First-principles data

Formula, Case, Theory, ⁶⁹Ga quadrupole coupling constant [MHz], Atomic spin population (Voronoi partitioning) [electrons]
wurtzite gallium nitride, "Sc_Ga-V_Ga pair, charge -2, spin 1/2, about C1 symmetry, nucleus: Ga with 4 N at 1.92 to 1.96 Å, 1.92 Å from the atom with the most spin, the higher in isotropic coupling's size of 2 such", DD-PBE0 on HSE06 geometries, 14.0, -0.004